Formula & Space group & Method & ρ [g/cm3] & Mean NN distance [Å] & Unit-cell edge length a [Å] & b [Å] & Lattice parameter c [Å] & ∠(a, c) of the conventional cell [°] \\
\hline
HfSn$_2$GeO$_8$ & P2/m & PBE & 7.164 & 2.015 & 4.745 & 3.168 & 9.507 & 90.49 \\